Simulation summary

We ran RPBE//r2SCAN+rVV10 on the reaction O-Mo(NtBu)2(NMe2)* → O-MoH(NtBu)2* + MeN=CH2 (β-hydride elimination; following O-H* + Mo(NtBu)2(NMe2)2 → O-Mo(NtBu)2(NMe2)* + HNMe2; the grafted Mo is bonded to one O of the surface) on α-cristobalite SiO2(101) surface with a single-silanol density of 4.9 nm⁻² (1.63 nm² slab cell) (remark: not checked against measurements) and found that its Ea is 2.42 eV, its energy barrier of the reverse surface reaction, from adsorbed products is 0.54 eV and its ΔE‡_overall, largest rise from any state to a subsequent one, desorption step included is 2.42 eV.